DFT-PBE run on Ti₂CoCu intermetallic (P4/mmm), (100) plane strained biaxially by +2% finished: net magnetic moment μ = 0.1 Bohr magnetons per atom
DFT-PBE run on A15 Nb3Ga (Pm-3n) finished: density = 8.326 g/cm^3, average nearest-neighbor distance ⟨d_NN⟩ = 2.666 angstrom, cell parameter a = 5.180 angstrom, average distance from the Ga site to its 12 nearest neighbors = 2.896 angstrom [expt.: a = 5.171 Å (Cr3Si type, annealed)]
DFT-PBEsol run on AuBr, sheet, +1.5% uniaxial strain in its plane, at right angles to a shortest lattice vector finished: EA = 3.4 eV
r2SCAN+D3(BJ) run on Mo₃ReS₅Se₃ (P3m1) finished: enthalpy of formation = -0.8 eV/atom